Computed values

[r2SCAN0] C8H14O4 in P1, biaxially strained by +1% in the (010) plane, cell otherwise fixed: theoretical direct band gap = 8.025 eV
[DFT-PBEsol] Fe3InSn2 in P6/mmm: V/N = 17.2 Å3/atom
[MACE-MPA-0 (machine-learned potential)] V4CrRu in P4/mmm: elastic tensor component C44 = 80.66 GPa, Poisson's ratio (Voigt–Reuss–Hill average) = 0.321, aggregate compressional wave velocity VP = 6.920 km s⁻¹, shear sound speed (polycrystalline) = 3.552 km s⁻¹, Debye temperature from elastic constants = 502.5 K
[PET-OMAD-S (machine-learned potential)] CuAg3C4N4S4 in P1: bulk modulus K = 17 GPa
[MACE-MPA-0 (machine-learned potential)] RbAlBiH in P3m1: lowest zone-centre optic mode frequency (negative when imaginary) = 61.85 1/cm
[DFT-r2SCAN] Pb2CaNP in P4/mmm: near-Fermi-level density of states (DOS, window half-width ≈ 0.2 eV) = 0.359 states/eV per atom
[DFT (LDA)] MgCdCo2O4 in Cmmm (remark: doubtful: it includes the strain energy of another functional's geometry): formation enthalpy = -1.33 eV atom⁻¹
[PBEsol+D3(BJ)] H4SnNBr3 in R3 (remark: doubtful: it relaxed to a cell whose proportions differ from the given one's by over 8%): CBM effective mass = 0.32 m_0
[DFT-HSE06] CrAl3 in I4/mmm, uniaxial strain ∥ [001]: +2%, transverse dimensions constant (remark: not the ground state): near-Fermi-level density of states (DOS, window half-width ≈ 0.2 eV) = 0.236 states/eV per atom, spin polarisation near the Fermi level = -24.35 %, maximum local spin moment = 3.179 μB
[PET-OMat-S (machine-learned potential)] GaGeP in P3m1: V/N = 21.9 Å3/atom
[SevenNet-l3i5 (machine-learned potential)] Fe4Pd3Ni in I4/mmm: formation enthalpy = -0.09 eV atom⁻¹
[AK13] C3H7PO2 in P-1, at 3 GPa: theoretical direct band gap = 4.542 eV